Computed values

crystal; symmetry; method; zero-point vibrational correction to E_g [meV]; change in the energy gap at 300 K from its clamped-nuclei value [meV]; dE_g/dT near 300 K [meV/K]
MgAl2O4 spinel; Fd-3m; PBEsol's harmonic phonons, and in part a learned potential's expansion of a structure that it relaxed and DFT didn't; -739; -835; -0.734